{"formula": "Pca2₁ Hf₀.₅Zr₀.₅O₂ with La on 12.5% and Ta on 12.5% of the cation sites", "case": "stress-free, one quasi-random Hf12Zr12La4Ta4O64 cell, uniform polarization reversal with oxygen crossing the cation planes, through Pbcm", "xc": "DFT-PBEsol", "remark": "not checked against measurements; the polar phase is strongly distorted", "switching barrier [meV per formula unit]": 128.0, "energy of the reversed state relative to the start, with the dopants left in place [meV per formula unit]": 3.2, "spontaneous polarization (half the charge switched along c) [μC/cm²]": 77.1}
{"formula": "substoichiometric polar Pca2_1 HfO₂ with uncompensated oxygen vacancies occupying 1.56% of the O sublattice", "case": "stress-free, Hf32O63 cell, uniform polarization reversal with the polar and spacer layers swapping roles", "xc": "r2SCAN+rVV10", "remark": "not checked against measurements; another path to the same state is lower", "switching barrier [meV per formula unit]": 104.5}
{"formula": "wurtzite Al₀.₆₇Sc₀.₃₃N with 2.08% Mg and 2.08% Hf on the cation sublattice", "case": "stress-free, one quasi-random Al30Sc16HfMgN48 cell, uniform polarization reversal through the layered hexagonal structure", "xc": "DFT (LDA)", "remark": "not checked against measurements", "switching barrier [meV per formula unit]": 34.5, "energy of the reversed state relative to the start, with the dopants left in place [meV per formula unit]": 4.4, "spontaneous polarization (half the charge switched along c) [μC/cm²]": 104.0}
{"formula": "Pca21 La:HfO₂ (6.25% La on the cation sublattice, 1.56% compensating V_O on the O sublattice, dopants filling adjacent (001) cation planes in sequence)", "case": "stress-free, Hf30La2O63 cell, uniform polarization reversal through the tetragonal structure", "xc": "r2SCAN+rVV10", "remark": "not checked against measurements; the tetragonal structure is distorted", "switching barrier [meV per formula unit]": 74.9, "energy of the reversed state relative to the start, with the dopants left in place [meV per formula unit]": 45.1, "spontaneous polarization (half the charge switched along c) [μC/cm²]": 50.7}
{"formula": "scandium-doped wurtzite GaN (8.33% of cation sites)", "case": "(0001) film at +3% biaxial strain, one quasi-random Ga44Sc4N48 cell, uniform polarization reversal through the layered hexagonal structure", "xc": "r2SCAN+rVV10", "remark": "not checked against measurements", "switching barrier [meV per formula unit]": 368.1, "energy of the reversed state relative to the start, with the dopants left in place [meV per formula unit]": 0.0}
{"formula": "polar orthorhombic HfO₂ with both Si substitution (6.25% of cation sites) and uncompensated O-site vacancies (3.12% of O sites)", "case": "stress-free, one quasi-random Hf30Si2O62 cell, lowest unconstrained path found for polarization reversal in 32 formula units", "xc": "HSE06 on r2SCAN+rVV10 geometries", "remark": "not checked against measurements; the saddle didn't fully converge; the path passes a structure below both polar states; the saddle is unconfirmed; a path that begins at a vacancy wasn't tried", "switching barrier [meV per formula unit]": 66.2}
{"formula": "lanthanum- and titanium-doped Pca2_1 Hf₀.₅Zr₀.₅O₂ with the two dopants on 12.5% and 6.25% of the cation sites respectively and 3.12% of the O sites vacant for charge compensation", "case": "stress-free, one quasi-random Hf13Zr13La4Ti2O62 cell, lowest unconstrained path found for polarization reversal in 32 formula units", "xc": "DFT-r2SCAN", "remark": "not checked against measurements", "switching barrier [meV per formula unit]": 38.9}
{"formula": "wurtzite GaN with 25% Zn and 25% Ti on the cation sublattice", "case": "stress-free, one quasi-random Ga24Zn12Ti12N48 cell, uniform polarization reversal through the layered hexagonal structure", "xc": "DFT-r2SCAN", "remark": "not checked against measurements", "switching barrier [meV per formula unit]": 238.5, "energy of the reversed state relative to the start, with the dopants left in place [meV per formula unit]": 10.1, "spontaneous polarization (half the charge switched along c) [μC/cm²]": 126.9}